Compound  System  Theory  Remark  Activation energy of the vacancy hop relative to W's own (barrier difference less binding) [eV]
substitutional ruthenium on an tungsten site in a-W$_{36}$Si$_{14}$N$_{50}$  average over sites  RPBE on r2SCAN geometries  not checked against measurements; a learned potential made the glass; some hops don't start from their lowest state; only 2 sites gave a value; sites were chosen for an easy hop of the host's atom  -0.09